Q: What does r2SCAN give for VPSe [Immm, orthorhombic] (biaxial ε_∥ = +0.75%, (001) plane)?
A: The V/N is 15.7 Å^3/atom.

Task: estimate the r2SCAN result for LiGaSnSe4 [Aem2] (remark: doubtful).
Answer: harmonic mean of the directional hole effective masses 0.916 m_0

Q: What does LDA give for NaAlS₂ [P3̄m1, trigonal]?
A: The harmonic mean of the directional hole effective masses is 0.748 m_0, the Voigt–Reuss–Hill shear modulus is 42.73 GPa, the polycrystalline Young's modulus (Hill) is 106.0 GPa, the C11 is 149.9 GPa and the C12 is 46.74 GPa.

Task: estimate the HISS result for AuSbTe [C2/c, monoclinic].
Answer: conduction-band effective mass 0.59 m_0